HSE gives C on N's site next to Mg on B's site in BN in F-43m (charge +1, spin 1/2, about C1 symmetry, nucleus: B with 4 N at 1.52 to 1.58 Å, 1.52 Å from the atom with the most spin) (remark: probably depends on the cell's size; in a test radical the isotropic part was over 25% off the all-electron value) an a_iso(¹¹B) of -15.9 MHz and a b(¹¹B) (A∥ = a + 2b) of 1.31 MHz.